* MgCdTe₂ [P4̄m2]: r²SCAN+rVV10 net magnetic moment μ 0.00 μB per atom